| Formula | Symmetry | Case | Theory | Remark | Result |
|---|---|---|---|---|---|
| amorphous Si₃N₄ with surface densities of 4.3 NH₂ and 4.3 NH per nm² | - | reaction [C11H19O2]* + HfCp(NMe2)3 → NMe2* + [C11H19O2]Hf(C5H5)(NMe2)2 (HfCp(NMe2)3 = (cyclopentadienyl)tris(dimethylamido)hafnium) at a full inhibitor layer of 2,2,6,6-tetramethyl-3,5-heptanedione (enol) (bound by Hthd + NH2* → C11H19O2* + NH3; 1.7 per nm²), lateral cell area 1.16 nm², under 10 Pa of gas | transition-state theory on ωB97M-V//r2SCAN+rVV10 | not checked against measurements; from a constrained structure, not a true saddle; its edge-sharing tetrahedra may be unusually reactive; one patch of a glass that a learned potential made; the final products' energy is unknown; the slab has a lower form; with estimated vibrations | lg(r_net / s⁻¹) per site, competing pathways excluded, T = 150 °C -83.8; lg(r_net / s⁻¹) per site, competing pathways excluded, T = 250 °C -68.6; lg(r_net / s⁻¹) per site, competing pathways excluded, T = 350 °C -58.3 |
| the aqueous oxidation of the Si-H bond of Si(SiH3)3-H (a cluster model of silicon) by peracetic acid with HF | - | 3 further explicit waters, etchant at 1 mol/L, its parts already together, one-step oxidation | PBE0-D3(BJ)/SMD//B3LYP-D4 | this method missed its lab check | complexation free energy at 25 °C (reactant complex minus separated reactants) 20.5 kJ/mol; ΔG(separated reactants → TS) at 25 °C with Si–O/H–O forming, Si–H/O–O breaking and 4 H transferring 107.1 kJ/mol; ΔG of the product complex vs. separated reactants (25 °C) -376.7 kJ/mol |
| SiO₂-covered Si(110) | - | Si atom (bonded to 3 O at 1.61 to 1.64 Å and 1 Si at 2.31 Å; 1.5 Å from the defect's centre; 2.1 Å into the amorphous SiO2 from the interface) at an O vacancy (charge 0; 2.5 Å into the amorphous SiO2 from the interface) in a stack | r2SCAN ΔSCF on HSE06 geometries | atoms' shifts narrowly missed their lab check; one small model of the interface; the frozen core made Si's shifts 12% too large in test molecules; includes this model's interface dipole | binding-energy shift of the Si 2p photoemission line from its mean position in the defect-free Si interior 2.62 eV |
| gaseous ScCp2Cl | - | 10 Pa in 100 Pa of N2 | ωB97M-V//PBE0-D3(BJ) | not checked against measurements | log10 of the fraction of formula units in monomeric form at equilibrium at 100 °C -3.8; log10 of the fraction of formula units in monomeric form at equilibrium at 200 °C -1.4; log10 of the fraction of formula units in monomeric form at equilibrium at 300 °C -0.1; log10 of the fraction of formula units in monomeric form at equilibrium at 400 °C 0.0 |
| CH₂CH₂CH₂CH₂CH₂CH₂CH₂CH ring adsorbed on Rh(111) | - | - | optB88-vdW//rev-vdW-DF2 | the same calculation in rev-vdW-DF2 missed its lab check | E_f (vs. CH₄(g), H₂(g)) 5.16 eV |
| fcc Ir(100) surface covered by a thin SiOCH layer quenched from the melt | - | layer with 47 atoms nm⁻², mean of 2 structures, cell cross-section 118 Å² | r2SCAN meta-GGA | not checked against measurements; a learned potential made the layer | k∥-conserving fraction of electron reflection 0.58; probability of electron reflection into another band 0.32 |
| unsupported (111) nanosheet comprising 5 cationic layers of orthorhombic Pca21-HfO₂ | - | polar axis ∥ c, 1 × (O → N at the P+ surface, O → F at the P− surface)/45 Å² | r2SCAN+rVV10 | the same calculation in HSE06 missed its lab check; the k-mesh can miss a band edge | depth of the bulk valence band maximum below the vacuum level of the positive polar face 6.89 eV; ionization energy (IE) from the bulk VBM at the face with negative polarization charge 7.27 eV |
| indium(III) phosphide (InP) | - | point defect F(P), zero net charge, vacancy-interstitial-type complex with fluorine off-center, concentration 1x10^20 cm^-3 | r2SCAN + T-matrix and Boltzmann transport | this method missed its lab check; rough, as an atom is too loosely held to be harmonic | decrease in the lattice contribution to the thermal conductivity at room temperature 77 %; additional thermal resistivity at room temperature 52 m K/kW |
| rhodium monosilicide (RhSi) | P2₁3 | freestanding 0.81-nm-thick (111)-oriented thin film, [101̄] transport at 300 K, 12 atomic planes, top and bottom surfaces differ, upper one terminated by Rh and cut 0.81 Å above the nearest underlying Si plane | r2SCAN meta-GGA | not checked against measurements; very sensitive to the Fermi level | ballistic Landauer conductance per width 2.67 G₀/nm; area-specific ballistic conductance G_bal/A 0.255 ×10¹⁵ S/m²; (G_bal/A)/(G_bal/A)_bulk 2.60; relative conductivity σ/σ_bulk (constant-τ approximation, same τ for both) 1.30 |
| the aqueous cleavage of the Si-N bond of Si(OSiH3)(NH2)2-NHSiH3 (a cluster model of silicon oxynitride) by water (helped by H3PO4) | - | 3 further explicit waters, etchant at 1 mol/L, associative path | r2SCAN-D4/SMD//B3LYP-D4 | this method missed its lab check | G(Int7, adduct) − G(separated reactants) at 25 °C -19.6 kJ/mol; Gibbs energy of the eighth transition state relative to the separated reactants (Si-N breaks, 25 °C) 0.4 kJ/mol; ΔG of the product complex vs. separated reactants (25 °C) -82.9 kJ/mol |
| a-HfO₂/a-InGa₃Zn₂O₈ stack | - | Zn atom (bonded to 4 O at 1.88 to 2.13 Å; 2.2 Å from the defect's centre; 4.3 Å into the amorphous InGa3Zn2O8 from the interface) at an O vacancy (charge +2; 2.5 Å into the amorphous InGa3Zn2O8 from the interface) in a stack | PBEsol ΔSCF on HSE06 geometries | atoms' shifts narrowly missed their lab check; one small model of the interface; includes a wider rearrangement of the stack | Zn 2p chemical shift from the average binding energy in the bulk-like region of the amorphous InGa₃Zn₂O₈ in the absence of the defect 0.94 eV; Zn 2p core-level shift in the initial-state approximation, relative to the average for atoms inside the amorphous InGa₃Zn₂O₈ in the absence of the defect 1.08 eV; core-hole relaxation contribution to the Zn 2p chemical shift vs. the defect-free a-InGa₃Zn₂O₈ interior average -0.14 eV |
| isolated neutral Ar–Pt atom pair | - | energetically most favorable electronic state identified | scalar-relativistic r2SCAN | - | HOMO eigenvalue at an interatomic distance of 1.3 Å -5.85 eV; HOMO eigenvalue at an interatomic distance of 1.4 Å -5.81 eV; HOMO eigenvalue at an interatomic distance of 1.5 Å -5.82 eV; HOMO eigenvalue at an interatomic distance of 1.6 Å -5.82 eV; HOMO eigenvalue at an interatomic distance of 1.8 Å -5.47 eV; HOMO eigenvalue at an interatomic distance of 2 Å -4.97 eV |
| RuAl(110)-supported Mo_6 cluster (bare support) | - | lowest-energy isomer identified, without surface reaction | RPBE | the same calculation in r2SCAN+rVV10 missed its lab check | cluster binding energy per atom vs. separated adatoms on the surface (positive = bound) 0.44 eV; reaction energy for cluster(N) → cluster(N−1) + isolated adatom, all adsorbed 0.44 eV; energy per atom relative to the bulk metal 0.97 eV; Eb = (E_slab + n E_atom − E_cluster/slab)/n 4.68 eV; energy to split into supported clusters of 4 and 2 atoms 1.06 eV; energy to split into supported clusters of 3 and 3 atoms 0.95 eV |
| otherwise H-covered 4H-SiC(0001) with bilayer steps | - | reaction SiH3* + H* → SiH2* + H2(g) (elimination from an adsorbed fragment; the group's H leaves with the other site's H, and its Si atom bonds to that site) at two neighbouring atoms of a step's edge (C-SiH3 and C-H), 2.62 nm² cell | r2SCAN+rVV10 | - | R(H-H) in the transition-state geometry, new bond 0.79 Å; R(Si-C) in the transition-state geometry, new bond 3.14 Å; TS bond length of the Si–H bond that is cleaved 2.06 Å; TS bond length of the C–H bond that is cleaved 2.32 Å; minimum possible magnitude of the imaginary frequency at the saddle point 541 cm^-1 |
| adsorbed N atom on CoSi(100) with mixed Co–Si termination | - | - | rev-vdW-DF2 | - | shortest interfacial N–Si bond, adsorbate N to surface Si 1.72 Å; shortest interfacial N–Co bond, adsorbate N to surface Co 2.04 Å |
| interstitial C at the coincidence interface of Al3Sc(111) with Si-terminated 3C-SiC(111) | - | A = 1.16 nm² per solute, coincidence lattice of 4:13 surface meshes, azimuthal rotation 13.9°, SiC strained by 4.1% and 4.1% | r2SCAN meta-GGA | this method missed its lab check; an idealized interface, with no sites tried inside the SiC; the conductor would break within itself first | effect of solute on work of separation, per solute atom, Rice-Wang (positive = cohesion-enhancing, negative = embrittling), Al₃Sc-side fracture surface carrying the solute 0.09 eV; change in Griffith work of interfacial separation due to the solute, per unit area, solute on the Al₃Sc free surface after cleavage 0.01 J m⁻² |
| amorphous SiBCN with 8 at.% H (Si₂₈B₂₄N₅₄C₈H₁₀ model) | - | reaction B-C + H2O → B-OH + H-C of one molecule with one B-C bond, average of 3 typical bonds | r2SCAN on r2SCAN+rVV10 geometries | the same calculation in r2SCAN+rVV10 missed its lab check on reaction energies; the glass is a bond-switching model; this glass's gap and easiest reactions may be those of defects; many such bonds gave no path | net reaction energy E_rxn (reference: molecule in vacuum and empty glass matrix, negative values favorable) -0.09 eV |
| copper dialuminide (CuAl₂) | I4/mcm | Al excess of 0.2 at.% | r2SCAN + transition-state theory with r2SCAN vibrations | this method missed its lab check on diffusion in compounds; a lower path may exist | in-plane (basal) diffusion activation energy Q of Cu at 300 °C (net atomic transport, not tracer) 1.78 eV; log10 of the mass-transport (not tracer) diffusion coefficient of Cu in cm²/s at 100 °C in the basal plane -26.1; log10 of the mass-transport (not tracer) diffusion coefficient of Cu in cm²/s at 300 °C in the basal plane -17.7; log10 of the mass-transport (not tracer) diffusion coefficient of Cu in cm²/s at 400 °C in the basal plane -15.4; frequency factor D0 for net copper transport perpendicular to the c axis (not tracer diffusion) 0.008 cm²/s; activation volume of the non-tracer, net-transport diffusivity of Cu within the ab plane 0.64 atomic volumes |
| ScF3(100) at its fivefold site | - | reaction Sc* + 3 F* + C2H6(g) → Sc vacancy + ScF2(C2H5)(g) + HF(g) at a top Sc atom (originally bonded to 5 F), 1.62 nm² cell | r2SCAN+rVV10 | this method missed its lab check on which materials etch; the vacancy's form may be peculiar to r2SCAN+rVV10 | overall reaction energy, normalised to the number of atoms removed 7.98 eV |
| cyclo[CH2CH2CH2CH2CH] adsorbed on N-terminated ε-TaN(10-11) | - | - | RPBE//rev-vdW-DF2 | the same calculation in rev-vdW-DF2 missed its lab check | E_f (vs. CH₄(g), H₂(g)) 4.40 eV |
| 180° ferroelectric domain wall lying in the (112̄0) plane of wurtzite Al₀.₇₀₈Sc₀.₂₉₂N | - | armchair polarity-inversion boundary, single sample of random alloy occupancy over 240 sites | HSE06 on r2SCAN+rVV10 geometries | not checked against measurements | domain wall energy per unit area 223 mJ/m²; average domain wall migration barrier per unit area for a one-step advance of a flat wall 176 mJ/m² |
| the gas-phase ion-pair formation e⁻ + Ta(allyl)Cl4 → TaCl4⁻ + allyl⁺ + e⁻ | - | - | r2SCAN-D4//ωB97X-D3(BJ) | not checked against measurements; a ground state's spin is unsure | thermodynamic energy threshold E_thr at 0 K 8.34 eV |
| fluorinated wurtzite ZnO(10-10), with 11.9 F per nm² | - | ligand transfer F* + SiCl3(CH3) → Cl* + SiFCl2(CH3), which hands Cl to a top Zn atom (originally bonded to 4 F and 1 O), 1.34 nm² cell | transition-state theory on RPBE//r2SCAN+rVV10 | r2SCAN+rVV10 missed its lab check on barriers; the surface is metastable, as it has a lower form | log10 of the rate per empty site in s⁻¹ for gas-phase reactant at 1 Torr crossing the barrier at 150 °C -15.1; log10 of the rate per empty site in s⁻¹ for gas-phase reactant at 1 Torr crossing the barrier at 250 °C -12.1; log10 of the rate per empty site in s⁻¹ for gas-phase reactant at 1 Torr crossing the barrier at 350 °C -10.1 |
| the gas-phase dissociation n-C3F7 → C2F4 + CF3 | - | parent molecule: heptafluoropropyl radical | ωB97M-V//ωB97X-D3(BJ) | not checked against measurements | bond dissociation energy D_0 1.80 eV |